Formula  Symmetry  System  Method  Remark  Result
scheelite-type silver pertechnetate  I4₁/a, no. 88  p-type carriers  r2SCAN + spin-orbit coupling  -  Seebeck coefficient α for a doping density of 1e+18/cm³ at room temperature 780 μV/K; Seebeck coefficient α for a doping density of 1e+19/cm³ at room temperature 582 μV/K; Seebeck coefficient α for a doping density of 1e+20/cm³ at room temperature 384 μV/K; Seebeck coefficient α for a doping density of 1e+21/cm³ at room temperature 188 μV/K
Cu₂HgSiSeS₃  Cm, no. 8  p-type carriers  r2SCAN + spin-orbit coupling  The undoped crystal's own electrons and holes change the coefficient by 10 μV/K or more up to 10¹⁸ per cm³ at 600 K and up to 10¹⁹ at 900 K, and the second set's often at heavier doping and lower temperature too. Those values, of which some even have their sign reversed, hang on the gap, and on giving electrons and holes the same relaxation time. r2SCAN usually makes a gap too narrow. HSE06 gives these bands a gap of 1.39 eV  Seebeck coefficient α for a doping density of 1e+18/cm³ at room temperature 590 μV/K; Seebeck coefficient α for a doping density of 1e+19/cm³ at room temperature 395 μV/K; Seebeck coefficient α for a doping density of 1e+20/cm³ at room temperature 225 μV/K; Seebeck coefficient α for a doping density of 1e+21/cm³ at room temperature 107 μV/K
Ba₂CaIn₂O₆  I4/mmm, no. 139  electrons as charge carriers  r2SCAN + spin-orbit coupling  -  Seebeck coefficient α for a doping density of 1e+18/cm³ at room temperature -366 μV/K; Seebeck coefficient α for a doping density of 1e+19/cm³ at room temperature -180 μV/K; Seebeck coefficient α for a doping density of 1e+20/cm³ at room temperature -59 μV/K
double perovskite Sr₂ScSbO₆  P2₁/c, no. 14  electrons as charge carriers  HSE06 + spin-orbit coupling  -  Seebeck coefficient α for a doping density of 1e+18/cm³ at room temperature -483 μV/K; Seebeck coefficient α for a doping density of 1e+19/cm³ at room temperature -293 μV/K; Seebeck coefficient α for a doping density of 1e+20/cm³ at room temperature -141 μV/K; Seebeck coefficient α for a doping density of 1e+21/cm³ at room temperature -46 μV/K
carbon  Fd-3m, no. 227  p-type carriers  HSE06 + spin-orbit coupling  -  Seebeck coefficient α for a doping density of 1e+18/cm³ at room temperature 526 μV/K; Seebeck coefficient α for a doping density of 1e+19/cm³ at room temperature 330 μV/K; Seebeck coefficient α for a doping density of 1e+20/cm³ at room temperature 147 μV/K; Seebeck coefficient α for a doping density of 1e+21/cm³ at room temperature 38 μV/K
MgCd₄Se₅  I-4, no. 82  p-type carriers  r2SCAN + spin-orbit coupling  -  Seebeck coefficient α for a doping density of 1e+18/cm³ at room temperature 530 μV/K; Seebeck coefficient α for a doping density of 1e+19/cm³ at room temperature 334 μV/K; Seebeck coefficient α for a doping density of 1e+20/cm³ at room temperature 155 μV/K; Seebeck coefficient α for a doping density of 1e+21/cm³ at room temperature 53 μV/K
CuAu-ordered InGaP₂  P-4m2, no. 115  p-type carriers  HSE06 + spin-orbit coupling  -  Seebeck coefficient α for a doping density of 1e+18/cm³ at room temperature 452 μV/K; Seebeck coefficient α for a doping density of 1e+19/cm³ at room temperature 267 μV/K; Seebeck coefficient α for a doping density of 1e+20/cm³ at room temperature 123 μV/K; Seebeck coefficient α for a doping density of 1e+21/cm³ at room temperature 44 μV/K
trilithium tantalate  P2/c, no. 13  electrons as charge carriers  r2SCAN + spin-orbit coupling  -  Seebeck coefficient α for a doping density of 1e+18/cm³ at room temperature -721 μV/K; Seebeck coefficient α for a doping density of 1e+19/cm³ at room temperature -523 μV/K; Seebeck coefficient α for a doping density of 1e+20/cm³ at room temperature -325 μV/K; Seebeck coefficient α for a doping density of 1e+21/cm³ at room temperature -133 μV/K
La₃CuGeS₇  P6₃, no. 173  p-type carriers  r2SCAN + spin-orbit coupling  -  Seebeck coefficient α for a doping density of 1e+18/cm³ at room temperature 626 μV/K; Seebeck coefficient α for a doping density of 1e+19/cm³ at room temperature 428 μV/K; Seebeck coefficient α for a doping density of 1e+20/cm³ at room temperature 236 μV/K; Seebeck coefficient α for a doping density of 1e+21/cm³ at room temperature 70 μV/K
ScRhTe  F-43m, no. 216  p-type carriers  HSE06 + spin-orbit coupling  -  Seebeck coefficient α for a doping density of 1e+18/cm³ at room temperature 393 μV/K; Seebeck coefficient α for a doping density of 1e+19/cm³ at room temperature 206 μV/K; Seebeck coefficient α for a doping density of 1e+20/cm³ at room temperature 74 μV/K; Seebeck coefficient α for a doping density of 1e+21/cm³ at room temperature 29 μV/K
BaSr₃O₄  Cmmm, no. 65  p-type carriers  HSE06 + spin-orbit coupling  -  Seebeck coefficient α for a doping density of 1e+18/cm³ at room temperature 656 μV/K; Seebeck coefficient α for a doping density of 1e+19/cm³ at room temperature 459 μV/K; Seebeck coefficient α for a doping density of 1e+20/cm³ at room temperature 275 μV/K; Seebeck coefficient α for a doping density of 1e+21/cm³ at room temperature 132 μV/K
PtSnS₄  P2/m, no. 10  p-type carriers  HSE06 + spin-orbit coupling  -  Seebeck coefficient α for a doping density of 1e+18/cm³ at room temperature 551 μV/K; Seebeck coefficient α for a doping density of 1e+19/cm³ at room temperature 353 μV/K; Seebeck coefficient α for a doping density of 1e+20/cm³ at room temperature 163 μV/K; Seebeck coefficient α for a doping density of 1e+21/cm³ at room temperature 41 μV/K